K2PdPt2Te4 (space group Fmmm)
functional: HLE17
electron band mass: 0.65 m_e

MgSnN2 (magnesium tin nitride) (space group Cm, no. 8)
functional: SevenNet-l3i5+D3(BJ) (machine-learned potential)
G_Hill: 55.32 GPa
Hill-averaged Young's modulus: 143.6 GPa
isotropic Poisson ratio (VRH): 0.298
isotropic aggregate VP: 6.152 km/s
transverse elastic wave velocity in the polycrystal: 3.301 km/s
elastic Debye temperature θD: 455.5 K

ordered ScMg0.5Zn0.5 (space group P4/mmm, no. 123)
functional: DFT (PBEsol)
lowest q = 0 optical phonon frequency ν_opt (minus sign if imaginary): 149.6 1/cm
phonon resistivity ρph perpendicular to c at T = 300 K: 58.53 micro-ohm cm
c-axis electron-phonon resistivity at 300 K: 36.76 micro-ohm cm
electron-phonon mass enhancement parameter λ: 0.300
electronic mean free path at T = 300 K: 3.844 nm

Ge5SSeTe3 (space group R3m)
functional: rev-vdW-DF2
calculated electronic band gap: 0.2 eV

InGa2BAs3P (space group Cm, no. 8)
functional: GFN1-xTB (tight binding)
highest Γ-point phonon frequency of the simulation cell: 570.6 1/cm
ΔH_mix relative to InGa2BAs4 (Cm) and InGa2BP4 (Cm): -3.148 meV atom⁻¹

KAlF2Cl2 (space group P4/mmm, no. 123)
functional: DFT (PBEsol)
electron band mass: 0.42 m_e

BTaO4 (space group F-43m, no. 216)
functional: DFT (PBEsol)
E_form: -2.6 eV/atom

delafossite YCuO2 (space group R-3m, no. 166), +1% [11-20] uniaxial strain
functional: DFT-LDA
mean atomic volume: 15 Å³ per atom

La3YS6 (space group P3m1, no. 156)
functional: SCAN0
calculated min. direct gap: 4.077 eV

GeSb4STe6 (space group P-3m1, no. 164)
functional: TASK
electron band mass: 0.14 m_e

Mg2CdZn2Te5 (space group I-4m2)
functional: HSEsol
mean atomic volume: 31 Å³ per atom

Ga2AlAsSe2S (space group Cm, no. 8)
functional: DFT-LDA
mean atomic volume: 23 Å³ per atom